WTiO4, (110) thin film, film thickness ca. 7 Å, Miller indices {100} in the underlying tetragonal lattice, Te substitution at the outermost O positions
functional: optPBE-vdW
calculated bandgap energy: 0.00 eV

(10-10)-oriented Y2Pt3Cu surface (P6_3/mmc), 4.7 Å thin film
functional: HISS
calculated bandgap energy: 0.00 eV

Pb2SnS2Se (P-3m1)
functional: HSE06 hybrid DFT
calculated bandgap energy: 0.40 eV

ZrTiB4 (P6/mmm)
functional: DFT-LDA
calculated bandgap energy: 0.00 eV

disodium peroxide (NaO) (P4_2/mnm)
functional: HSE06 hybrid DFT
calculated bandgap energy: 3.99 eV

Co3PdNi6 (P21/m), (010) surface, 5.2 Å film
functional: HSE06 hybrid DFT
calculated bandgap energy: 0.00 eV

Sc2Se3 (P21/m), (100) surface, 13.0 Å film
functional: HSE06 hybrid DFT
calculated bandgap energy: 1.78 eV
expt.: bulk Sc2Se3 (Fddd): band gap 2.13 eV

(101)-oriented Si4C surface (I4_1/amd), 10.4 Å thin film
functional: r2SCAN+D3(BJ)-ATM
calculated bandgap energy: 0.00 eV
expt.: Si0.8C0.2 (alloy, amorphous): band gap 2.0 eV (film, plasma-deposited from SiH4 and C2H4)

(001)-oriented RbZnI3 surface (C2/m), 5.8 Å thin film
functional: HSEsol
calculated bandgap energy: 4.74 eV

Ba2BiI (R-3m)
functional: HISS
calculated bandgap energy: 1.57 eV

(101)-oriented scheelite-type lutetium vanadate surface (I4_1/a), 9.0 Å thin film
functional: HSE12s
calculated bandgap energy: 5.02 eV
expt.: bulk LuVO4 (I41/amd): band gap 3.8 eV (single crystal)

Sc3BiSbTe (C2)
functional: WC
calculated bandgap energy: 0.00 eV

BaMgAgGe2 (I-4m2), (100) surface, 4.5 Å film
functional: r2SCAN meta-GGA
calculated bandgap energy: 0.00 eV

rubidium trichloromanganate (RbMnCl3) (P4/mbm)
functional: evGW0@r2SCAN
remark: not the ground state
calculated bandgap energy: 4.48 eV

HfTa3Pt4Si4 (Pm)
functional: HSE06 hybrid DFT
calculated bandgap energy: 0.00 eV

(100)-oriented IrPt8 surface (I4/mmm), 8.3 Å thin film
functional: HSE06 hybrid DFT
calculated bandgap energy: 0.00 eV

YPt3P (I4mm)
functional: DFT (PBEsol)
calculated bandgap energy: 0.00 eV

osmium ditelluride (OsTe2), (010) thin film, thickness ~13 Å, Se replacing the outermost Te atoms
functional: HSE06 hybrid DFT
calculated bandgap energy: 0.77 eV

Ni5O8 (C2/m)
functional: HSE06 hybrid DFT
remark: not the ground state
calculated bandgap energy: 1.63 eV

(001)-oriented YPdGa surface (Pnma), 7.5 Å thin film
functional: HSE06 hybrid DFT
calculated bandgap energy: 0.00 eV

CsInVCl6 (P312)
functional: PBEsol+DMFT
remark: not the ground state
calculated bandgap energy: 2.57 eV

(100)-oriented TaMnPt2 surface (I4/mmm), 7.7 Å thin film
functional: HSE06 hybrid DFT
calculated bandgap energy: 0.00 eV

ScTiRu6B (F-43m)
functional: HSE12s
calculated bandgap energy: 0.00 eV

(100)-oriented SrMgZn surface (P4/nmm), 9.0 Å thin film
functional: HSE06 hybrid DFT
calculated bandgap energy: 0.00 eV

SiSbSe3 (R-3), nanosheet, 2 monolayers
functional: rVV10
calculated bandgap energy: 0.75 eV

(100)-oriented Mg2ZnO3 surface (Cmc2_1), 4.9 Å thin film
functional: HSEsol
calculated bandgap energy: 3.77 eV

(010)-oriented La2PtGa surface (P2_1/m), 13.0 Å thin film
functional: HSE06 hybrid DFT
calculated bandgap energy: 0.00 eV

(110)-oriented Ti2NbIn surface (Fm-3m), 6.9 Å thin film
functional: MS-PBEl
calculated bandgap energy: 0.00 eV

Pd5Ag7 (C2/m)
functional: optPBE-vdW
calculated bandgap energy: 0.00 eV

Ta2NbWRu2 (Cmmm), (100) surface, 4.4 Å film
functional: HISS
calculated bandgap energy: 0.00 eV

rubidium hyperoxide (RbO2) (C2/c), (010) face, 6.8 Å thin film
functional: HSE06 hybrid DFT
calculated bandgap energy: 0.00 eV

TaNbW6 (Imm2)
functional: HSE06 hybrid DFT
calculated bandgap energy: 0.00 eV